Calculated properties

Crystal & Space group & System & Theory & Result \\
\hline
β-Li3TaO4 & C2/c & Mg dopant on a Li site (MgLi) & the study of a defect in HSE06 (on r2SCAN's structures) & HSE06 defect acceptor level above the VBM 5.25 eV \\
Cs2RbGaO3 & C2/m & F dopant on an O site (FO) & the study of a defect in HSE06 (on r2SCAN's structures) & HSE06 defect acceptor level above the VBM 3.43 eV; distance of the deepest charge transition level from the closer band edge, calculated with HSE06 0.73 eV; dopant donor ionisation energy from the conduction-band edge calculated with HSE06 0.73 eV \\
wurtzite AlN & P63mc & N vacancy & the study of a defect in HSE06 (on r2SCAN's structures) & HSE06 defect acceptor level above the VBM 4.74 eV; distance of the deepest anion-vacancy transition level from the closest band edge in HSE06 1.37 eV; donor level below the CBM (HSE06) 1.37 eV \\
La4Bi2O9 & P1 & F dopant on an O site (FO) & the study of a defect in HSE06 (with r2SCAN's lattice and size correction) & HSE06 defect acceptor level above the VBM 2.52 eV; distance of the deepest charge transition level from the closer band edge, calculated with HSE06 1.12 eV; dopant donor ionisation energy from the conduction-band edge calculated with HSE06 1.12 eV \\